Calculated properties

| Formula | Symmetry | Case | Method | Result |
|---|---|---|---|---|
| AgIn2H7 | R-3m, #166 | - | SevenNet-0 (machine-learned potential) | lowest optical phonon at the zone centre (negative if imaginary) -409.4 cm⁻¹ |
| MnFe4Co2Ni | I4/mmm, #139 | - | PBEsol | lowest optical phonon at the zone centre (negative if imaginary) 96.76 cm⁻¹ |
| Ga2Al4P3As3 | Cm, #8 | - | MACE-MPA-0 (machine-learned potential) | lowest optical phonon at the zone centre (negative if imaginary) 64.73 cm⁻¹ |
| Li4NCl | R-3m, #166 | +3% biaxial strain in the (10-10) plane, other dimensions held | PBEsol | lowest optical phonon at the zone centre (negative if imaginary) 116.2 cm⁻¹; mean electronic relative permittivity 4.082; long-wavelength refractive index (mean over directions) 2.020 |